Computed values

## InAl5P6 (space group C222)
GFN1-xTB (tight binding) results
elastic Debye temperature: 413.6 K

## Hf2TiSiC4 (space group P3m1)
PBEsol results
elastic Debye temperature: 351.6 K